Calculated properties

A nanosheet of ordered In0.5Ga0.5Cl3 was studied in MGGAC, where its ionisation energy equals 8.84 eV.
A nanosheet of ScSbSe2Te was studied in vdW-DF3-opt2 (remark: doubtful), where its ionisation energy equals 5.04 eV.
A La dopant on a Sr site in ordered SrPt2Ga0.5Al1.5 (space group C222) (sublattice concentration 1/6) was studied in HSE03, where its near-Fermi-level density of states (DOS, window half-width ≈ 0.4 eV) equals 0.445 states/eV per atom.
the InCu8(100) surface (space group I4/mmm) (3.9 Å thick film) was studied in r²SCAN (remark: doubtful), where its vacuum work function equals 4.27 eV.